First-principles data

Q: What does r²SCAN-L give for La₄MnN₄Pd in Cmmm, orthorhombic?
A: The calculated bandgap energy is 0.00 eV.

Task: estimate the r2SCAN result for Al₄Ga₂P₇Sb in Imm2, orthorhombic.
Answer: E_f -0.44 eV atom⁻¹